monoclinic Pb3SnSeSTe2 (space group No. 6), Pm chemical order, 20% hetero-pairs by PBEsol => energy measured from that of the Pm ordering with an unlike-pair fraction of 40% -1.723 meV atom⁻¹